Rh2As2TeSe (P2_1) / r2SCAN meta-GGA / energy of formation: -0.59 eV/atom
Mo4SSe5Te2 (P3m1), neutral V_Mo center (site 3 of 4), 36-site supercell / HSE06+D3(BJ) (remark: doubtful) / net spin moment of the cell: 0.500 μB / largest spin moment on one atom: 0.074 μB
HgPbSnO2Cl2 (Cm) / DFT (PBEsol) / mean electronic relative permittivity: 5.713 / long-wavelength refractive index (mean over directions): 2.390
Au2Cu intermetallic (P-62m), (10-10) surface, t_film = 13.0 Å / HSE06 hybrid DFT / work function: 4.76 eV
Mg5P8 (magnesium phosphide) (C2/m), Ca_Mg center (site 3 of 3), 1 of 10 replaced / DFT (PBEsol) / substitution energy: -1.10 eV
VRh2Pt intermetallic (Ama2), (100) surface, t_film = 4.3 Å / HSE06 hybrid DFT / theoretical band gap: 0.00 eV
BaLaAu2Zn2 (P-3m1) / DFT (PBEsol) / density of states within about 0.4 eV of the Fermi level: 0.693 states/eV per atom
NbIrCuAl intermetallic (F-43m), (110) surface, t_film = 8.7 Å / r2SCAN meta-GGA / mean distance to the nearest neighbour: 2.570 Å / distance between the film's outermost nuclei: 6.587 Å / shortest distance between two atoms: 2.502 Å
Ta3Ru4Al intermetallic (R-3m) / r2SCAN meta-GGA / density of states within about 0.4 eV of the Fermi level: 0.743 states/eV per atom
AlCdSbSe (11-20) surface (R3m), t_film = 6.5 Å / HSE06 hybrid DFT / ionization energy: 5.65 eV
Pd4Sr2PSb3 (P-4m2) / HSEsol / density of states within about 0.4 eV of the Fermi level: 0.390 states/eV per atom
HfTaNb2C4 (R3m) / DFT (PBEsol) / lowest optical phonon at the zone centre (negative if imaginary): 109.3 cm⁻¹
Ga2In2As3Sb (Pmm2), Zn_Ga center (next to 4 As), 1 of 8 replaced / GAM (remark: doubtful) / substitution energy: 0.68 eV
Mg3Pd intermetallic (P6_3cm), neutral V_Mg center (site 2 of 4), 24-site supercell / MS-PBEl / density of states within about 0.4 eV of the Fermi level: 0.433 states/eV per atom
MoCo5 intermetallic (P-62m), (10-10) surface, t_film = 7.5 Å / vdW-DF2 / net moment: 0.81 μB/atom
Mg2CoBr6 (magnesium cobalt bromide) (P-31m), sheet, 1-layer slab / rev-vdW-DF2 / energy of formation: -1.29 eV/atom
Ta2RuPt intermetallic (C2/m), (001) surface, t_film = 14.5 Å / r2SCAN meta-GGA / mean distance to the nearest neighbour: 2.686 Å / distance between the film's outermost nuclei: 12.25 Å / shortest distance between two atoms: 2.661 Å
OsSi2 (Cmce), Rh substituting for Os (site 2 of 2), 1 in 8 / r2SCAN meta-GGA / lattice constant a: 10.22 Å / lattice constant b: 8.118 Å / lattice constant c: 8.222 Å / mean distance from the doped site to its 8 nearest neighbours: 2.487 Å / change in volume per atom: 0.635 %
Hf3S5Te (P31m) / PET-OMat-S+D3(BJ) (machine-learned potential) / volume: 23.2 Å³/atom
fluorite-type CoSi2, Na_Si center, 1 of 16 replaced / MACE-MPA-0 (machine-learned potential) / substitution energy: 2.94 eV
Y3CuZnAg intermetallic (I4/mmm) / AM05 (remark: doubtful: it includes the strain energy of another functional's geometry) / energy of mixing from Y3CuZn2 and Y3CuAg2 in the P4/mmm structure: 5.890 meV/atom
K2NiF4-type NiRb2F4, neutral V_Ni center, 28-atom supercell, referenced to the pure elements / DFT (PBEsol) (remark: doubtful) / defect formation energy: 1.77 eV
SnGeSeTe (Cm) / HSE06 hybrid DFT / theoretical widest gap near the Fermi level: 0.389 eV / theoretical gap between filled and empty levels: 0.389 eV
La2Rh2Pd (Immm) / r2SCAN meta-GGA / lattice constant a: 4.629 Å / lattice constant b: 5.703 Å / lattice constant c: 8.179 Å / density: 9.075 g/cm³ / mean distance to the nearest neighbour: 2.772 Å / shortest distance between two atoms: 2.743 Å